Computed values

crystal  case  method  remark  change in the cell's dipole moment on adsorption (positive if its positive end points outward) [e Å]  zero-point correction to the adsorption energy [eV]  harmonic entropy of adsorption (250 °C, 1 bar) [J/(mol K)]
non-crystalline SiO2 with 4.1 OH groups per square nanometre and Mo(=NtBu)2(NMe2) grafted onto O by dimethylamine elimination between Mo(=NtBu)2(NMe2)2 and a surface O-H group  H2 adsorbed, 1.45 nm² supercell  r²SCAN+rVV10  one patch of a glass that a learned potential made; the slab has a lower form  -0.01  0.05  -67